We ran r2SCAN+rVV10 on rev-vdW-DF2 geometries on one calcium atom on an unsupported 1H-NbS2 monolayer with a pair of sulfur vacancies stacked directly above one another in the two faces (remark: not checked against measurements; a trap on the path costs more to leave; noisy, as this method makes the sheet falsely magnetic) and found that its penetration barrier through the sheet from the landing site is 2.79 eV. We ran HSE06+rVV10 on r2SCAN+rVV10 geometries on lone cesium atom on a free-standing one-layer h-BN membrane with a 21.8° pentagon/heptagon tilt grain boundary of the B-B bonded type (remark: not checked against measurements) and found that its permeation barrier through the sheet from the upper side, relative to the adsorption site where the atom lands is 9.96 eV and its energy barrier for penetration through the sheet from below, measured from the landing site is 10.12 eV.